Relaxed structures from a DFT study of Cr on Al's site at the threading edge (a-type) dislocation in AlN (P63mc)

They can include metastable forms and reference structures, such as a clean host or a free molecule. Learned potentials proposed many of the starting structures, and made any amorphous part.

The defect in the dipole's cell (Al339CrN340, net moment 3 μB), relaxed in r2SCAN:
680
Lattice="26.4386 0 -0.0002 1.6211 26.9622 -0.0001 0 0 9.9566" pbc="T T T"
Al 20.937 19.044 0.001
Al 23.448 19.022 0.004
Al 20.379 21.89 0.013
Al 23.944 21.864 0.008
N 8.98 9.056 1.821
N 22.189 16.232 1.841
N 18.921 0.208 1.899
N 22.188 0.181 1.898
N 15.627 0.344 1.9
N 25.479 0.265 1.898
N 2.364 0.425 1.898
N 12.305 0.542 1.901
N 5.695 0.589 1.899
N 8.999 0.65 1.901
N 20.569 2.834 1.895
N 23.808 2.847 1.895
N 0.638 2.943 1.896
N 17.326 2.905 1.896
N 3.956 3.103 1.898
N 14.038 3.061 1.899
N 7.324 3.301 1.902
N 10.683 3.278 1.902
N 19.007 5.524 1.892
N 22.189 5.489 1.891
N 25.379 5.534 1.893
N 15.805 5.636 1.898
N 2.166 5.655 1.898
N 12.53 5.84 1.905
N 5.463 5.869 1.906
N 8.983 6.242 1.932
N 20.658 8.192 1.883
N 23.724 8.193 1.883
N 17.614 8.285 1.883
N 26.777 8.29 1.883
N 3.334 8.476 1.88
N 14.625 8.463 1.881
N 11.751 8.733 1.858
N 6.204 8.76 1.856
N 22.191 10.886 1.874
N 19.209 10.955 1.875
N 25.175 10.953 1.875
N 1.679 11.142 1.878
N 16.27 11.141 1.878
N 4.583 11.384 1.872
N 13.367 11.372 1.873
N 7.482 11.621 1.858
N 10.477 11.615 1.858
N 20.715 13.609 1.865
N 23.664 13.603 1.864
N 17.806 13.818 1.875
N 26.577 13.808 1.874
N 3.048 14.043 1.876
N 14.897 14.043 1.877
N 5.979 14.24 1.872
N 11.972 14.239 1.872
N 8.977 14.308 1.869
N 19.331 16.474 1.867
N 25.049 16.454 1.866
N 1.507 16.706 1.877
N 16.433 16.718 1.878
N 4.457 16.89 1.876
N 13.487 16.897 1.877
N 7.461 16.98 1.882
N 10.487 16.984 1.882
N 20.905 19.132 1.855
N 23.478 19.117 1.855
N 18.074 19.375 1.876
N 26.297 19.352 1.875
N 2.833 19.522 1.881
N 15.102 19.542 1.882
N 5.888 19.634 1.884
N 12.056 19.646 1.884
N 8.973 19.687 1.892
N 23.933 21.835 1.905
N 20.4 21.856 1.905
N 27.318 22.048 1.898
N 17.034 22.088 1.898
N 4.152 22.211 1.892
N 13.784 22.248 1.893
N 7.37 22.316 1.896
N 10.581 22.331 1.897
N 22.17 24.473 1.903
N 25.494 24.542 1.902
N 18.847 24.588 1.903
N 2.396 24.718 1.897
N 15.52 24.791 1.899
N 5.7 24.88 1.897
N 12.24 24.935 1.899
N 8.977 24.961 1.895
Al 22.188 20.661 2.373
Al 18.935 2.015 2.475
Al 22.189 1.987 2.475
Al 15.656 2.15 2.475
Al 25.458 2.065 2.475
Al 2.326 2.219 2.477
Al 5.667 2.394 2.476
Al 12.331 2.35 2.477
Al 9 2.467 2.476
Al 20.59 4.632 2.477
Al 23.792 4.644 2.477
Al 0.578 4.736 2.478
Al 17.383 4.704 2.477
Al 3.852 4.893 2.48
Al 14.133 4.856 2.48
Al 7.223 5.097 2.497
Al 10.791 5.07 2.503
Al 19.105 7.32 2.48
Al 22.191 7.284 2.479
Al 25.282 7.329 2.48
Al 1.908 7.447 2.483
Al 16.051 7.431 2.482
Al 4.901 7.634 2.484
Al 13.062 7.612 2.484
Al 7.717 7.937 2.493
Al 10.229 7.915 2.49
Al 20.681 9.981 2.478
Al 23.701 9.982 2.478
Al 17.684 10.08 2.479
Al 26.703 10.084 2.479
Al 3.213 10.274 2.478
Al 14.739 10.264 2.478
Al 6.112 10.534 2.474
Al 11.84 10.514 2.474
Al 8.978 10.755 2.472
Al 19.208 12.738 2.476
Al 22.189 12.662 2.475
Al 25.172 12.734 2.476
Al 1.663 12.938 2.476
Al 16.284 12.94 2.476
Al 4.573 13.171 2.476
Al 13.375 13.164 2.475
Al 7.494 13.372 2.478
Al 10.459 13.368 2.477
Al 20.701 15.371 2.472
Al 23.673 15.364 2.472
Al 17.811 15.611 2.474
Al 26.569 15.598 2.474
Al 3.037 15.836 2.476
Al 14.906 15.839 2.475
Al 5.98 16.015 2.478
Al 11.967 16.016 2.477
Al 8.975 16.078 2.479
Al 22.187 17.961 2.453
Al 24.957 18.236 2.467
Al 19.419 18.261 2.467
Al 1.4 18.499 2.476
Al 16.535 18.515 2.476
Al 4.391 18.675 2.476
Al 13.551 18.683 2.475
Al 7.443 18.765 2.469
Al 10.505 18.77 2.469
Al 18.628 21.114 2.451
Al 25.718 21.083 2.45
Al 2.572 21.295 2.467
Al 15.355 21.318 2.468
Al 5.79 21.419 2.472
Al 12.157 21.432 2.472
Al 8.978 21.477 2.47
Al 23.844 23.636 2.464
Al 20.489 23.656 2.464
Al 27.209 23.833 2.47
Al 17.135 23.879 2.47
Al 4.085 23.998 2.473
Al 13.846 24.039 2.473
Al 7.355 24.106 2.475
Al 10.601 24.122 2.475
Al 22.171 26.293 2.471
Al 25.468 26.35 2.472
Al 18.872 26.399 2.472
Al 2.356 26.511 2.474
Al 15.551 26.593 2.473
Al 5.679 26.675 2.475
Al 12.254 26.737 2.475
Al 8.978 26.762 2.473
N 7.687 7.843 4.344
N 10.261 7.827 4.344
N 8.977 10.726 4.33
N 20.689 15.342 4.348
N 23.683 15.335 4.347
N 22.186 17.902 4.311
N 19.415 18.225 4.347
N 24.962 18.199 4.345
N 18.934 2.034 4.386
N 22.19 2.006 4.385
N 25.46 2.089 4.385
N 2.328 2.247 4.386
N 15.652 2.173 4.388
N 5.671 2.422 4.391
N 12.324 2.376 4.392
N 8.999 2.491 4.392
N 20.592 4.644 4.38
N 17.386 4.716 4.382
N 23.792 4.658 4.38
N 0.574 4.753 4.382
N 3.847 4.914 4.387
N 14.136 4.874 4.388
N 7.234 5.127 4.395
N 10.77 5.105 4.394
N 19.11 7.317 4.372
N 22.191 7.285 4.372
N 25.277 7.328 4.372
N 1.893 7.439 4.37
N 16.065 7.42 4.371
N 4.868 7.608 4.364
N 13.093 7.585 4.365
N 20.678 9.971 4.366
N 23.703 9.973 4.366
N 17.678 10.064 4.367
N 26.708 10.069 4.366
N 14.734 10.242 4.367
N 3.219 10.254 4.366
N 6.116 10.505 4.355
N 11.835 10.485 4.356
N 22.188 12.647 4.359
N 19.194 12.717 4.361
N 25.185 12.714 4.36
N 1.677 12.917 4.365
N 16.269 12.917 4.366
N 13.361 13.142 4.364
N 4.587 13.151 4.363
N 10.451 13.348 4.353
N 7.501 13.354 4.353
N 17.799 15.586 4.362
N 26.582 15.574 4.361
N 3.047 15.818 4.367
N 14.897 15.819 4.367
N 5.988 16.005 4.363
N 11.959 16.003 4.363
N 8.975 16.069 4.361
N 1.393 18.484 4.369
N 16.542 18.498 4.37
N 4.389 18.67 4.372
N 13.553 18.675 4.372
N 7.445 18.77 4.375
N 10.504 18.772 4.375
N 22.183 20.718 4.421
N 18.639 21.12 4.395
N 25.703 21.092 4.395
N 2.561 21.306 4.387
N 15.365 21.326 4.386
N 5.785 21.43 4.381
N 12.162 21.44 4.38
N 8.978 21.476 4.385
N 20.487 23.683 4.391
N 23.843 23.661 4.391
N 17.134 23.902 4.388
N 27.208 23.859 4.387
N 4.086 24.022 4.386
N 7.357 24.123 4.385
N 10.6 24.136 4.384
N 13.845 24.058 4.386
N 22.17 26.314 4.39
N 18.868 26.423 4.389
N 25.47 26.375 4.388
N 2.359 26.541 4.387
N 15.545 26.619 4.389
N 5.684 26.703 4.388
N 8.979 26.785 4.388
N 12.25 26.759 4.388
Al 12.541 5.847 4.941
Al 5.448 5.877 4.939
Al 8.979 6.299 4.863
Al 8.979 8.997 4.942
Al 18.918 0.231 4.963
Al 22.189 0.205 4.963
Al 25.483 0.293 4.963
Al 15.621 0.371 4.962
Al 2.368 0.455 4.963
Al 5.697 0.615 4.962
Al 12.3 0.565 4.961
Al 8.998 0.671 4.961
Al 17.325 2.925 4.962
Al 20.57 2.852 4.963
Al 23.809 2.868 4.962
Al 0.639 2.967 4.962
Al 3.956 3.13 4.96
Al 14.036 3.084 4.96
Al 7.323 3.326 4.954
Al 10.68 3.306 4.954
Al 19.012 5.533 4.961
Al 22.19 5.5 4.962
Al 25.376 5.546 4.961
Al 15.814 5.644 4.957
Al 2.155 5.667 4.957
Al 20.659 8.189 4.965
Al 23.724 8.191 4.965
Al 17.616 8.277 4.965
Al 26.774 8.284 4.965
Al 14.632 8.446 4.965
Al 3.327 8.461 4.965
Al 6.208 8.724 4.956
Al 11.747 8.698 4.956
Al 19.201 10.941 4.967
Al 22.19 10.875 4.967
Al 25.182 10.939 4.967
Al 1.689 11.123 4.965
Al 16.26 11.121 4.965
Al 13.355 11.349 4.963
Al 4.595 11.361 4.964
Al 7.493 11.593 4.962
Al 10.465 11.586 4.961
Al 20.707 13.589 4.966
Al 23.671 13.584 4.966
Al 17.792 13.795 4.964
Al 26.59 13.786 4.965
Al 3.063 14.021 4.965
Al 14.882 14.02 4.965
Al 5.992 14.223 4.965
Al 11.958 14.22 4.965
Al 8.977 14.293 4.964
Al 22.188 16.202 4.961
Al 19.327 16.444 4.963
Al 25.053 16.424 4.963
Al 1.512 16.685 4.967
Al 16.427 16.696 4.967
Al 4.463 16.875 4.969
Al 13.482 16.88 4.969
Al 7.465 16.973 4.961
Al 10.485 16.975 4.961
Al 20.937 19.044 4.979
Al 23.449 19.022 4.982
Al 18.105 19.348 4.973
Al 26.265 19.326 4.973
Al 2.819 19.514 4.971
Al 15.116 19.531 4.971
Al 5.883 19.634 4.966
Al 12.062 19.644 4.966
Al 8.974 19.682 4.978
Al 20.379 21.89 4.991
Al 23.944 21.864 4.986
Al 17.038 22.106 4.969
Al 27.313 22.069 4.969
Al 4.148 22.228 4.968
Al 7.37 22.325 4.962
Al 10.582 22.338 4.961
Al 13.788 22.26 4.967
Al 22.169 24.496 4.965
Al 18.84 24.614 4.965
Al 25.498 24.569 4.965
Al 2.398 24.747 4.965
Al 15.516 24.814 4.964
Al 5.704 24.903 4.965
Al 8.978 24.98 4.966
Al 12.237 24.952 4.964
N 11.751 8.733 6.836
N 6.204 8.76 6.834
N 8.98 9.056 6.799
N 4.583 11.384 6.85
N 7.482 11.621 6.836
N 10.477 11.615 6.836
N 20.715 13.609 6.843
N 23.664 13.604 6.843
N 5.98 14.241 6.848
N 11.971 14.24 6.849
N 8.978 14.307 6.847
N 22.189 16.232 6.819
N 19.331 16.474 6.846
N 25.049 16.454 6.844
N 7.463 16.978 6.845
N 10.486 16.981 6.846
N 20.905 19.132 6.833
N 23.478 19.117 6.833
N 18.921 0.208 6.877
N 22.188 0.181 6.876
N 15.627 0.344 6.878
N 25.479 0.265 6.876
N 2.364 0.425 6.875
N 12.305 0.542 6.878
N 5.695 0.589 6.878
N 8.999 0.65 6.88
N 20.569 2.834 6.873
N 23.808 2.847 6.873
N 0.638 2.942 6.874
N 17.326 2.905 6.875
N 3.957 3.103 6.877
N 14.038 3.061 6.877
N 7.324 3.301 6.88
N 10.682 3.278 6.88
N 19.007 5.524 6.871
N 22.189 5.489 6.869
N 25.379 5.534 6.871
N 15.805 5.636 6.876
N 2.166 5.655 6.876
N 12.53 5.84 6.884
N 5.463 5.869 6.884
N 8.983 6.242 6.91
N 20.658 8.192 6.861
N 23.724 8.193 6.861
N 17.614 8.285 6.862
N 26.777 8.29 6.861
N 3.334 8.476 6.858
N 14.625 8.463 6.859
N 22.191 10.886 6.852
N 19.209 10.955 6.854
N 25.175 10.953 6.853
N 1.679 11.142 6.856
N 16.27 11.141 6.856
N 13.367 11.372 6.851
N 17.806 13.818 6.853
N 26.577 13.808 6.852
N 3.049 14.043 6.855
N 14.897 14.043 6.855
N 1.508 16.706 6.855
N 16.432 16.718 6.856
N 4.458 16.891 6.857
N 13.486 16.897 6.857
N 18.074 19.375 6.854
N 26.297 19.352 6.853
N 2.833 19.522 6.859
N 15.103 19.542 6.859
N 5.886 19.634 6.858
N 12.058 19.647 6.858
N 8.973 19.687 6.899
N 23.932 21.835 6.884
N 20.4 21.856 6.883
N 27.318 22.048 6.876
N 17.034 22.088 6.877
N 4.152 22.211 6.872
N 13.784 22.247 6.872
N 7.367 22.315 6.863
N 10.585 22.329 6.862
N 22.17 24.473 6.881
N 25.494 24.542 6.88
N 18.847 24.588 6.881
N 2.396 24.718 6.876
N 15.52 24.791 6.877
N 5.7 24.88 6.873
N 12.24 24.934 6.874
N 8.977 24.959 6.877
Al 22.187 17.961 7.432
Al 24.957 18.236 7.445
Al 19.419 18.261 7.445
Al 7.43 18.753 7.445
Al 10.518 18.759 7.444
Al 22.188 20.661 7.351
Al 18.628 21.114 7.43
Al 25.718 21.083 7.428
Al 2.571 21.295 7.446
Al 15.355 21.318 7.446
Al 5.791 21.418 7.45
Al 12.156 21.432 7.45
Al 8.979 21.5 7.443
Al 23.844 23.636 7.443
Al 20.489 23.656 7.442
Al 27.209 23.833 7.449
Al 17.135 23.879 7.448
Al 22.171 26.293 7.449
Al 18.935 2.015 7.453
Al 22.189 1.987 7.453
Al 15.656 2.15 7.453
Al 25.458 2.065 7.454
Al 2.326 2.219 7.454
Al 5.667 2.394 7.455
Al 12.331 2.35 7.454
Al 9 2.467 7.454
Al 20.59 4.632 7.455
Al 23.792 4.644 7.455
Al 0.578 4.736 7.456
Al 17.383 4.704 7.456
Al 3.853 4.893 7.459
Al 14.133 4.856 7.458
Al 7.223 5.097 7.476
Al 10.791 5.07 7.481
Al 19.105 7.32 7.458
Al 22.191 7.284 7.457
Al 25.282 7.329 7.458
Al 1.908 7.447 7.461
Al 16.051 7.431 7.461
Al 4.901 7.634 7.463
Al 13.062 7.612 7.463
Al 7.717 7.937 7.471
Al 10.229 7.915 7.468
Al 20.681 9.981 7.457
Al 23.701 9.982 7.457
Al 17.684 10.08 7.458
Al 26.703 10.084 7.458
Al 3.214 10.274 7.456
Al 14.739 10.264 7.456
Al 6.112 10.534 7.452
Al 11.84 10.514 7.452
Al 8.978 10.755 7.45
Al 19.208 12.738 7.455
Al 22.189 12.662 7.453
Al 25.172 12.734 7.455
Al 1.663 12.938 7.454
Al 16.284 12.94 7.454
Al 4.574 13.171 7.453
Al 13.374 13.164 7.453
Al 7.494 13.372 7.455
Al 10.459 13.367 7.455
Al 20.701 15.371 7.451
Al 23.673 15.364 7.451
Al 17.811 15.611 7.453
Al 26.57 15.598 7.453
Al 3.037 15.836 7.455
Al 14.906 15.839 7.455
Al 5.984 16.015 7.457
Al 11.964 16.015 7.457
Al 8.975 16.078 7.453
Al 1.4 18.499 7.454
Al 16.536 18.515 7.454
Al 4.389 18.676 7.454
Al 13.552 18.684 7.454
Al 4.086 23.998 7.451
Al 13.846 24.04 7.451
Al 7.352 24.105 7.453
Al 10.604 24.121 7.454
Al 25.468 26.35 7.451
Al 18.872 26.399 7.45
Al 2.356 26.511 7.452
Al 15.551 26.593 7.451
Al 5.679 26.675 7.452
Al 12.254 26.736 7.452
Al 8.978 26.762 7.453
N 25.277 7.328 9.35
N 1.893 7.439 9.348
N 16.065 7.42 9.349
N 4.868 7.608 9.342
N 13.093 7.585 9.343
N 7.687 7.842 9.322
N 10.261 7.826 9.322
N 20.678 9.971 9.344
N 23.703 9.973 9.344
N 17.678 10.064 9.345
N 26.708 10.069 9.345
N 14.735 10.241 9.345
N 3.218 10.253 9.344
N 6.115 10.503 9.333
N 11.836 10.483 9.334
N 8.977 10.724 9.308
N 22.188 12.647 9.337
N 19.195 12.717 9.339
N 25.185 12.714 9.339
N 1.676 12.916 9.344
N 16.27 12.917 9.344
N 4.584 13.146 9.341
N 13.363 13.138 9.342
N 7.5 13.348 9.331
N 10.452 13.343 9.331
N 20.689 15.342 9.326
N 23.683 15.335 9.325
N 17.799 15.587 9.34
N 26.581 15.574 9.339
N 3.045 15.817 9.345
N 14.897 15.819 9.346
N 5.984 15.988 9.343
N 11.961 15.99 9.343
N 8.975 16.056 9.339
N 22.185 17.902 9.289
N 19.416 18.225 9.325
N 24.961 18.199 9.324
N 1.391 18.484 9.347
N 16.543 18.498 9.348
N 7.391 18.702 9.336
N 10.552 18.714 9.335
N 8.983 21.615 9.342
N 18.934 2.034 9.364
N 22.19 2.006 9.363
N 25.46 2.089 9.363
N 2.327 2.25 9.364
N 15.653 2.173 9.366
N 5.671 2.424 9.37
N 12.326 2.379 9.37
N 8.999 2.492 9.37
N 20.592 4.644 9.359
N 17.386 4.717 9.361
N 23.792 4.658 9.358
N 0.574 4.754 9.36
N 3.847 4.915 9.365
N 14.137 4.875 9.366
N 7.234 5.127 9.373
N 10.77 5.105 9.372
N 19.11 7.317 9.35
N 22.191 7.285 9.35
N 4.382 18.67 9.35
N 13.557 18.677 9.351
N 22.183 20.717 9.399
N 18.64 21.12 9.373
N 25.703 21.092 9.373
N 2.561 21.307 9.365
N 15.365 21.327 9.365
N 5.791 21.43 9.362
N 12.159 21.443 9.361
N 20.487 23.683 9.369
N 23.843 23.661 9.369
N 17.135 23.902 9.366
N 27.208 23.859 9.366
N 4.085 24.023 9.364
N 7.342 24.146 9.363
N 13.847 24.061 9.364
N 10.616 24.16 9.363
N 22.17 26.314 9.368
N 18.869 26.424 9.368
N 25.47 26.375 9.366
N 2.358 26.542 9.365
N 15.546 26.62 9.367
N 5.679 26.71 9.366
N 8.979 26.79 9.366
N 12.255 26.767 9.366
Al 8.979 6.298 9.84
Al 18.918 0.232 9.941
Al 22.189 0.205 9.941
Al 25.482 0.294 9.941
Al 15.622 0.371 9.941
Al 2.365 0.459 9.942
Al 5.696 0.616 9.94
Al 12.302 0.569 9.94
Al 8.999 0.673 9.939
Al 17.326 2.926 9.94
Al 20.57 2.852 9.941
Al 23.809 2.868 9.941
Al 0.638 2.969 9.94
Al 3.955 3.131 9.938
Al 14.037 3.085 9.938
Al 7.323 3.327 9.932
Al 10.681 3.306 9.932
Al 19.012 5.533 9.94
Al 22.189 5.5 9.94
Al 25.375 5.546 9.939
Al 15.815 5.644 9.936
Al 2.155 5.667 9.935
Al 12.541 5.847 9.919
Al 5.448 5.877 9.918
Al 20.659 8.189 9.943
Al 23.724 8.191 9.943
Al 17.616 8.277 9.944
Al 26.774 8.284 9.943
Al 14.632 8.446 9.943
Al 3.326 8.46 9.943
Al 6.208 8.723 9.934
Al 11.747 8.697 9.934
Al 8.979 8.995 9.921
Al 19.202 10.941 9.945
Al 22.19 10.875 9.945
Al 25.182 10.939 9.945
Al 1.689 11.123 9.943
Al 16.26 11.121 9.943
Al 13.356 11.347 9.942
Al 4.594 11.359 9.942
Al 7.493 11.589 9.94
Al 10.465 11.583 9.94
Al 20.707 13.589 9.945
Al 23.671 13.584 9.945
Al 17.792 13.795 9.943
Al 26.59 13.786 9.943
Al 3.063 14.02 9.943
Al 14.882 14.02 9.943
Al 5.99 14.214 9.944
Al 11.96 14.213 9.944
Al 8.977 14.284 9.941
Al 22.188 16.202 9.94
Al 19.327 16.444 9.941
Al 25.052 16.424 9.942
Al 1.512 16.685 9.945
Al 16.427 16.696 9.945
Al 4.464 16.873 9.945
Al 13.479 16.879 9.945
Al 15.118 19.531 9.95
Cr 8.969 19.714 9.874
Al 17.038 22.106 9.947
Al 27.312 22.069 9.948
Al 4.148 22.229 9.945
Al 13.789 22.261 9.944
Al 22.169 24.496 9.943
Al 18.841 24.614 9.943
Al 25.498 24.57 9.943
Al 2.397 24.747 9.944
Al 15.518 24.815 9.943
Al 5.697 24.914 9.945
Al 8.979 24.983 9.939
Al 12.245 24.963 9.944
Al 7.463 16.949 9.953
Al 10.483 16.955 9.952
Al 18.106 19.348 9.952
Al 26.263 19.326 9.952
Al 2.815 19.514 9.951
Al 5.875 19.63 9.952
Al 12.067 19.644 9.951
Al 7.361 22.356 9.952
Al 10.594 22.369 9.952
